DFT results

HSE06 ΔSCF on r2SCAN+rVV10 geometries gives a surface Hf atom (bonded to 6 O, and to O of the adsorbate; 3.3 Å below the adsorbate-free surface's top heavy atom; one of 2 alike) beside intact adsorbed Ti(OMe)4 on amorphous HfO2 with 6.7 OH per nm² (coverage 0.84 per nm²) (remark: its lab check passed, but had no case like this; one small patch, and a learned potential made the glass; a bond of the surface opens; less sure for a transition metal in a compound) a Hf 4f7/2 relative binding energy (substrate line set to zero) of -0.01 eV.